Simulation summary

formula, space group, system, functional, remark, result
Hf₃TiO₈, P-1, hydrogen interstitial (Hᵢ), DD-RSH-CAM, -, donor level (0/+1) above E_v 3.96 eV; donor level (0/+1) below E_c 2.02 eV; acceptor level (-1/0) above E_v 5.68 eV; acceptor level (-1/0) below E_c 0.30 eV
Sc₂AuZn, Pmmn, 197Au Mössbauer spectrum, r²SCAN, -, electric quadrupole splitting at the gold nucleus 1.11 mm/s; gold electric field gradient (V_zz) 10.1 ×10²¹ V/m²; Au-site field-gradient asymmetry parameter 0.46
Hg₅Se₄S, R3m, hole transport, r2SCAN+SOC, "The undoped crystal's own electrons and holes change the coefficient by 10 μV/K or more up to 10¹⁹ per cm³ at 300 K, up to 10²⁰ at 600 K and up to 10²⁰ at 900 K, and the second set's often at heavier doping and lower temperature too. Those values, of which some even have their sign reversed, hang on the overlap, and on giving electrons and holes the same relaxation time. r2SCAN can close a real gap", thermoelectric power (TEP) at 600 K with doping of 1e+19 per cubic centimetre -29 μV/K
Ni₂Rh, Immm, -, r2SCAN+SOC, -, MAE per unit volume 0.88 MJ/m³